First-principles data

## Cl substituting for Ni at the Σ11 (113)[1-10] symmetric tilt grain boundary in fluorite NiSi2, one solute atom per 0.72 nm²
DFT-PBEsol results
remark: not checked against measurements; the solute relaxes over 1 Å off that site
energy of the solute at its most stable segregation site minus that on a substitutional site in bulk NiSi2: -2.37 eV